Simulation summary

According to hybrid DFT (HSE06), Cu2AgSnP7 (P-1) has a formation energy of -0.14 eV/atom. At the DFT (r2SCAN) level, GdMnCu4 (F-43m) shows a formation energy of -0.12 eV/atom. At the DFT (r2SCAN) level, Ba3LaSi4 (Pmm2) shows a formation energy of -0.55 eV/atom. According to r2SCAN+U, Hg3VO4 (P-3) has a formation energy of -1.21 eV/atom. According to DFT (r2SCAN), 6H-GaN (P63mc) has a formation energy of -0.65 eV/atom. At the DFT (r2SCAN) level, Au5Sn6 (C2/m) shows a formation energy of -0.05 eV/atom. At the r2SCAN+rVV10 level, Cs2SnP2 (Ibam) shows a formation energy of -0.53 eV/atom. At the DFT (r2SCAN) level, ordered Ge0.5Si0.5O2 (P3121) shows a formation energy of -2.38 eV/atom. According to HSEsol, InGa2Al2Sb5 (C2) has a formation energy of -0.23 eV/atom. According to r2SCAN+rVV10, Be2(BO3)(OH)·H2O (P1) has a formation energy of -2.16 eV/atom. At the DFT (r2SCAN) level, Mg3Ta6O11 (P-3m1) shows a formation energy of -2.68 eV/atom. At the DFT (r2SCAN) level, Be2Al8SiO16 (R3m) shows a formation energy of -3.16 eV/atom. At the DFT (r2SCAN) level, ZnAl2SnSb4 (I-42m) shows a formation energy of -0.19 eV/atom. According to r2SCAN+U+rVV10, CdNiO3 (R-3) has a formation energy of -0.95 eV/atom. At the DFT (r2SCAN) level, HfVMo (Imma) shows a formation energy of -0.14 eV/atom. According to r2SCAN+rVV10, (NH4)2K10LiZn6RhF28 (P1) has a formation energy of -2.43 eV/atom. According to DFT (r2SCAN), MgTi2N3 (Fddd) has a formation energy of -1.70 eV/atom. At the r2SCAN+rVV10 level, NbS4 (Cccm) (no spin) shows a formation energy of -0.73 eV/atom. At the DFT (r2SCAN) level, Zr3V2Sn3 (P63/mcm) shows a formation energy of -0.46 eV/atom. At the DFT (r2SCAN) level, La3Al2I4 (P-3m1) shows a formation energy of -1.30 eV/atom. At the DFT (r2SCAN) level, CaMgPd2Cu4Au2Bi2 (Cm) shows a formation energy of -0.26 eV/atom. At the DFT (r2SCAN) level, Y5Bi2O6F9 (Cm) shows a formation energy of -3.64 eV/atom. At the DFT (r2SCAN) level, Ba2Mn3GaAs4 (C222) shows a formation energy of -0.86 eV/atom. At the DFT (r2SCAN) level, Mg2SiO4 (I-42d) shows a formation energy of -3.02 eV/atom. Experiment gives Mg2SiO4 (forsterite, Pnma) a formation enthalpy of -2170.4 kJ/mol, or -3.2135 eV/atom (298.15 K). At the DFT (r2SCAN) level, ordered Ba0.2Sr0.8O (C2/m) shows a formation energy of -2.92 eV/atom. At the r2SCAN+U level, Bi2FeNb3O12 (Pc) shows a formation energy of -2.41 eV/atom. At the DFT (r2SCAN) level, Zr6MoCl12 (R-3) shows a formation energy of -1.71 eV/atom. At the rev-vdW-DF2 level, CAsOF7 (Cm) shows a formation energy of -1.90 eV/atom. According to DFT (r2SCAN), La4Ge3 (I-43d) has a formation energy of -0.97 eV/atom. According to hybrid DFT (HSE06), Pt2SnO6 (C2/m) has a formation energy of -0.84 eV/atom. At the DFT (r2SCAN) level, LaTaO4 (P21/c) shows a formation energy of -3.48 eV/atom. According to DFT (r2SCAN), Cu5Te4 (P-3m1) has a formation energy of -0.06 eV/atom.